monoclinic ZrO2 (P21/c, monoclinic), pair made of a substitutional niobium impurity at the zirconium site and the hydrogen interstitial (Nb_{Zr}–H_{i}), charge -1, spin 1/2, about C1 symmetry, nucleus: Nb with 1 H at 1.77 Å and 7 O at 2.08 to 2.34 Å, part of the defect and with the most spin by PBEsol on HSE06 geometries (remark: not checked against measurements) => eQV_zz/h of the ⁹³Nb nucleus -37.6 MHz
rutile SnO2, pair made of a substitutional niobium impurity at the tin site and a tin vacancy (Nb_{Sn}–V_{Sn}), charge -2, spin 1/2, about C1 symmetry, nucleus: Nb with 6 O at 1.80 to 2.17 Å, part of the defect, 5.02 Å from the atom with the most spin by PBEsol on HSE06 geometries (remark: not checked against measurements) => eQV_zz/h of the ⁹³Nb nucleus 65.1 MHz